Calculated properties

Within EAM (force field), tetragonal Pd$_2$Ni (space group I4/mmm, tetragonal) (under uniaxial strain of +3% in the [001] direction, other dimensions fixed) (remark: without LO-TO splitting) is found to have a maximum zone-center phonon frequency (no LO-TO splitting) of 211 cm⁻¹.
tetragonal Al3Cu3NbTa (space group P4mm, #99) (-1.5% isotropic strain within the (001) plane) was studied in r²SCAN (remark: without LO-TO splitting), where its maximum zone-center phonon frequency (no LO-TO splitting) equals 372 cm⁻¹.
Within MACE-MPA-0 (machine-learned potential), GeSi8C (space group R3m) (at 4 GPa) (remark: without LO-TO splitting) is found to have a maximum zone-center phonon frequency (no LO-TO splitting) of 653 cm⁻¹.
Within r2SCAN+D3(BJ), rhombohedral Ca$_2$AsPS$_6$ (space group R3, rhombohedral) (biaxially strained by +1% in the (0001) plane) (remark: without LO-TO splitting) is found to have a maximum zone-center phonon frequency (no LO-TO splitting) of 569 cm⁻¹.
orthorhombic Sc$_3$Mo (space group Immm, orthorhombic) was studied in r²SCAN (remark: without LO-TO splitting), where its maximum zone-center phonon frequency (no LO-TO splitting) equals 250 cm⁻¹.
Pb2BiNbO6 (space group R3) was studied in r2SCAN+rVV10 (remark: without LO-TO splitting), where its maximum zone-center phonon frequency (no LO-TO splitting) equals 691 cm⁻¹.
LiCu3 (space group Pm-3m) (+1.2% shear strain between [110] and [001]) was studied in HSE06 (remark: without LO-TO splitting), where its maximum zone-center phonon frequency (no LO-TO splitting) equals 398 cm⁻¹.
rhombohedral GeSbTe$_3$ (space group R3m, rhombohedral) (under uniaxial strain of -2.4% in the [1$\bar{1}$00] direction, other dimensions fixed) was studied in rVV10 (remark: without LO-TO splitting), where its maximum zone-center phonon frequency (no LO-TO splitting) equals 175 cm⁻¹.
Within r²SCAN, Ag2ZnSe4 (space group I41/a) (remark: without LO-TO splitting) is found to have a maximum zone-center phonon frequency (no LO-TO splitting) of 235 cm⁻¹.
MgZrF6 (space group Fm-3m) was studied in r²SCAN (remark: without LO-TO splitting), where its maximum zone-center phonon frequency (no LO-TO splitting) equals 657 cm⁻¹.
Within HSE06, Mg2YSi2 (space group P4/mmm) (+1.6% biaxial strain in the (001) plane) (remark: without LO-TO splitting) is found to have a maximum zone-center phonon frequency (no LO-TO splitting) of 480 cm⁻¹.
Within r²SCAN, rhombohedral TlHF$_2$ (space group R$\bar{3}$m, rhombohedral) (uniaxial strain ∥ [0001]: +1%) (remark: without LO-TO splitting) is found to have a maximum zone-center phonon frequency (no LO-TO splitting) of 1204 cm⁻¹.
tetragonal Sc$_2$AlN$_3$ (space group I4/mmm, tetragonal) (uniaxial strain ∥ [001]: +1.5%) was studied in HSE06 (remark: without LO-TO splitting), where its maximum zone-center phonon frequency (no LO-TO splitting) equals 726 cm⁻¹.
Within PBEsol, tetragonal Cd$_2$AsCl (space group I$\bar{4}$2d, tetragonal) (remark: without LO-TO splitting) is found to have a maximum zone-center phonon frequency (no LO-TO splitting) of 245 cm⁻¹.
Within r²SCAN, tetragonal ordered PtCo$_2$Al$_{0.5}$Ga$_{2.5}$ (space group I4/mmm, tetragonal) (remark: without LO-TO splitting) is found to have a maximum zone-center phonon frequency (no LO-TO splitting) of 347 cm⁻¹.
cubic MgZrCu$_4$ (space group F$\bar{4}$3m, cubic) was studied in PET-OMat-S (machine-learned potential) (remark: without LO-TO splitting), where its maximum zone-center phonon frequency (no LO-TO splitting) equals 300 cm⁻¹.